We ran r2SCAN+rVV10 on a free-standing (001) film of 6 cation layers cut from θ (C2/m) Al2O3 (indexed on a 11.8 × 2.9 × 5.6 Å cell, 2×1 cell, with 3 H2O taken up on each face per 34 Å² cell) (remark: not checked against measurements; some molecules are loosely bound and turn easily; sensitive to the arrangement of H) and found that its mean cation Bader charge in cation layer 1 (counted from the face with the higher vacuum level) is 2.50 e, its mean cation Bader charge in cation layer 2 (counted from the face with the higher vacuum level) is 2.50 e, its mean cation Bader charge in cation layer 3 (counted from the face with the higher vacuum level) is 2.50 e, its mean cation Bader charge in cation layer 4 (counted from the face with the higher vacuum level) is 2.50 e, its mean cation Bader charge in cation layer 5 (counted from the face with the higher vacuum level) is 2.50 e and its mean cation Bader charge in cation layer 6 (counted from the face with the higher vacuum level) is 2.50 e. We ran PBEsol ΔSCF on r2SCAN+rVV10 geometries on an N atom (bonded to 2 Ru and Al of the surface) of reacted NF3 (split into N (on Al and Ru) and 3 × F (on Al and Ru)) on clean (110) surface of RuAl (surface coverage 1.00 nm⁻²) (remark: not checked against measurements; other products may be lower) and found that its core-level N 1s binding-energy shift (relative to N bonded to 3 F in gaseous NF3, after adding the adsorbate-free surface's work function) is -12.06 eV.